First-principles data

Ca1 La2 Sn2 (space group P4/mbm) was studied in r2SCAN, where its volume equals 32.8 Å³/atom. Within r2SCAN, SrPdCuSb2 (space group I-4m2) is found to have a field gradient Vzz (Sr) of -0.63 ×10²¹ V/m², a field gradient's asymmetry (Sr) of 0.00, a quadrupole coupling size (Sr) of 4.62 MHz, a highest NQR line (Sr) of 0.769 MHz, a field gradient Vzz (Cu) of -0.53 ×10²¹ V/m² and a field gradient's asymmetry (Cu) of 0.00. Fe2Ni (space group Cmcm) was studied in r2SCAN, where its colour CIELAB (L*) equals 81, its colour CIELAB (a*) equals -2, its colour CIELAB (b*) equals 2 and its colour CIELAB (C*) equals 2. Within r2SCAN, Hf1 Ru2 Ta1 (space group Fm-3m) is found to have a mean Bader charge (Hf) of 1.60 e, a mean Bader charge (Ta) of 1.11 e and a mean Bader charge (Ru) of -1.35 e.